* K2Sc6Te9 (P63/mcm), (0001) surface: r2SCAN+rVV10 E_surf 0.34 J m-2
* rhombohedral In1 Sc1 Se2 (R3m): r2SCAN+rVV10 D_calc 5.26 g/cm^3, E_hull (compound itself excluded from the hull) 46 meV per atom, cohesive energy 4.42 eV per atom